First-principles data

According to HSE, interstitial Ni in amorphous Si4O5N2 (mean over sites) (remark: this method missed its lab check in oxides; a learned potential made the glass; HSE06 spreads holes too much in silica; often inside a band) has a vertical level above valence band (charge +1 to +2) of -0.61 eV and a vertical level below conduction band (charge +1 to +2) of 6.01 eV.